Simulation summary

When a two-dimensional structure of hafnium zirconium titanium selenide HfZrTi2Se8 (space group C2/m, monoclinic) (thickness 1 layer) is calculated with MS-PBEl (remark: doubtful: it includes the strain energy of another functional's geometry), the ΔEf is -1.25 eV per atom.
We ran HISS on a two-dimensional structure of TiP2O6F2 (space group P-3m1, trigonal) (2 layers thick) and found that its computed direct band gap is 4.984 eV and its hole effective mass (harmonic mean over directions) is 1.180 m₀.
When a film, in (10-11) orientation, of magnesium tin phosphide MgSnP (about 8 Å thick, orientation given in the ordered crystal's axes, with silicon in place of the outermost tin) is calculated with DFT-LDA, the density of electronic states g(E) within roughly 0.2 eV on either side of the Fermi level is 0.489 states/eV per atom.
We ran GW (G0W0@HSE06) on a neutral As-on-P antisite defect in Ga3PAsSb (space group Pmn2_1, orthorhombic) (24-atom host supercell) and found that its computed largest energy gap near the Fermi level is 1.200 eV and its computed gap between the highest occupied and lowest unoccupied levels is 1.200 eV.
We ran r2SCAN meta-GGA on BaScCuTe3 (space group Cmcm) and found that its cell volume per atom is 29.6 Å³/atom.
When the magnesium mercury zinc telluride MgHg2Zn2Te5 (space group R3m, rhombohedral) is calculated with PET-OMAD-S (machine-learned potential), the lowest q = 0 optical phonon frequency ν_opt (minus sign if imaginary) is 15.28 cm⁻¹.
When Mg3HgSe3Te (space group Pm, monoclinic) is calculated with DFT (PBEsol), the cell volume per atom is 28.3 Å³/atom.
We ran DFT (PBEsol) on a (101) film of Ti3TaMn2 (about 11 Å thick (on the ordered crystal's own axes), with Cr for the outermost Mn) and found that its computed band gap is 0.00 eV.